First-principles data

## 1T-PdSe2 (space group P-3m1)
r2SCAN results
ρ: 7.13 g/cm^3
cohesive energy (E_coh): 3.36 eV per atom
DOS(E_F): 0.387 per eV per atom
lab value: PdSe2 (distorted pyrite-type orthorhombic, Pbca): density = 6.77 g/cm³

## SmZnBi3 (space group Pm-3m)
r2SCAN+rVV10 results
ρ: 9.19 g/cm^3
energy relative to competing phases: 584 meV per atom
DOS(E_F): 0.78 per eV per atom